- ZrCrNa2Se4 [P2/m, #10]: r2SCAN meta-GGA shortest Cr–Se bond length 2.61 angstrom, shortest Zr–Se bond length 2.67 angstrom, shortest Na–Se bond length 2.94 angstrom